DFT results

the strontium gold germanide SrAu4Ge2 in C2/m was studied in r²SCAN, where its unscreened Drude plasma energy equals 4.11 eV, its lowest bare plasma energy over all polarisations equals 3.00 eV, its first (lowest) plasmon energy equals 11.85 eV, its localized surface plasmon resonance quality factor −ε1/ε2 at 633 nm equals 0.09, its solar absorptance of an opaque sample equals 42 % and its light transmittance τv of a 10 nm layer equals 22 %.

Within r²SCAN, Sr2MgAg4Al3 intermetallic in P-4m2 is found to have an unscreened Drude plasma energy of 5.17 eV, a lowest bare plasma energy over all polarisations of 4.74 eV, a first (lowest) plasmon energy of 9.47 eV, a localized surface plasmon resonance quality factor −ε1/ε2 at 633 nm of 1.3, a solar absorptance of an opaque sample of 26 % and a light transmittance τv of a 10 nm layer of 39 %.

Within r²SCAN, Pd6PtAu5 intermetallic in Cmmm is found to have an unscreened Drude plasma energy of 4.98 eV, a lowest bare plasma energy over all polarisations of 4.48 eV, a localized surface plasmon resonance quality factor −ε1/ε2 at 633 nm of 0.60, a solar absorptance of an opaque sample of 32 %, a light transmittance τv of a 10 nm layer of 27 % and a hyperbolic window width of 0.00 eV.

Within r²SCAN, Mg2TaPd8 intermetallic in C2/m is found to have an unscreened Drude plasma energy of 3.19 eV, a lowest bare plasma energy over all polarisations of 2.69 eV, a solar absorptance of an opaque sample of 38 %, a light transmittance τv of a 10 nm layer of 15 %, a hyperbolic window width of 0.00 eV and a ⟨ε2^inter⟩ (800–2500 nm) of 41.